Calculated properties

Measurements on Bi2Te3 (R-3m) find a smallest direct gap of 0.18 eV. Calculations on Bi2Te3 in R-3m with LDA yield a calculated smallest direct gap of 0.183 eV.
With B3PW91, we obtain for SnGe3 in P-6m2 (+2% biaxial strain in the (0001) plane, other dimensions held) (remark: doubtful) a calculated smallest direct gap of 0.475 eV.